DFT results

In2Ga2Se3Te (Cm) by DFT-LDA -> formation energy -0.46 eV per atom